Q: What does r2SCAN give for Hf$_2$CS$_2$ (I4/mmm, no. 139) (remark: doubtful)?
A: The DOS near E$_F$ (about ±0.2 eV) is 0.047 states/eV per atom.

Q: What does optB86b-vdW give for InGa$_2$As$_2$Sb (P3m1, no. 156) ((0001)-plane biaxial strain: +4.5%) (remark: doubtful)?
A: The DOS near E$_F$ (about ±0.2 eV) is 0.051 states/eV per atom.

Q: What does RPBE give for ordered W$_{0.5}$Mo$_{0.5}$Co$_3$ (P$\bar{6}$m2, no. 187)?
A: The DOS near E$_F$ (about ±0.2 eV) is 0.750 states/eV per atom, the near-E$_F$ spin polarization is -5.81 % and the maximum local spin moment is 0.309 Bohr magnetons.

Q: What does r2SCAN give for Al2V3Mo3 (Pmm2)?
A: The DOS near E$_F$ (about ±0.2 eV) is 0.919 states/eV per atom.

Task: estimate the PBE result for IrPd3Si4 (Pm).
Answer: DOS near E$_F$ (about ±0.2 eV) 0.241 states/eV per atom

Task: estimate the r2SCAN+rVV10 result for dyscrasite (Ag$_3$Sb) (Pmm2, no. 25) (under uniaxial strain of +1% in the [001] direction).
Answer: DOS near E$_F$ (about ±0.2 eV) 0.268 states/eV per atom, average Fermi velocity 9.608 10⁵ m/s, total energy per atom referenced to zero strain 0.212 meV/atom and applied uniaxial stress (σ > 0 for tension) 0.427 GPa

Task: estimate the PBEsol result for W$_2$TaN$_3$ (P$\bar{6}$m2, no. 187).
Answer: DOS near E$_F$ (about ±0.2 eV) 0.463 states/eV per atom

Q: What does r2SCAN+D3(BJ) give for Ga$_3$AlN$_3$Sb (Pmm2, no. 25)?
A: The DOS near E$_F$ (about ±0.2 eV) is 0.145 states/eV per atom.

Task: estimate the r2SCAN result for ordered InTe$_{0.5}$S$_{0.5}$ (R$\bar{3}$m, no. 166).
Answer: DOS near E$_F$ (about ±0.2 eV) 0.491 states/eV per atom and average Fermi velocity 7.054 10⁵ m/s

Q: What does PBEsol+D3(BJ) give for Li$_2$AgSn (F$\bar{4}$3m, no. 216) (at 5 GPa)?
A: The DOS near E$_F$ (about ±0.2 eV) is 0.229 states/eV per atom and the average Fermi velocity is 11.03 10⁵ m/s.

Q: What does r2SCAN give for Na3Bi2 (C2/c) (-2.4% uniaxial strain along [100]) (remark: doubtful)?
A: The DOS near E$_F$ (about ±0.2 eV) is 0.279 states/eV per atom.

Task: estimate the r2SCAN+SOC result for ThIr (Cmcm, no. 63).
Answer: DOS near E$_F$ (about ±0.2 eV) 0.574 states/eV per atom and average Fermi velocity 5.953 10⁵ m/s

Task: estimate the SCAN result for GaH$_2$F (P4/mmm, no. 123).
Answer: DOS near E$_F$ (about ±0.2 eV) 0.057 states/eV per atom

Task: estimate the LAK result for hexagonal NiSe.
Answer: DOS near E$_F$ (about ±0.2 eV) 0.585 states/eV per atom

Q: What does PBEsol give for Ir$_2$NiCu (I4/mmm, no. 139)?
A: The DOS near E$_F$ (about ±0.2 eV) is 1.348 states/eV per atom and the average Fermi velocity is 2.873 10⁵ m/s.

Q: What does WC give for TiNbGe$_2$ (Pmm2, no. 25)?
A: The DOS near E$_F$ (about ±0.2 eV) is 0.508 states/eV per atom and the average Fermi velocity is 5.231 10⁵ m/s.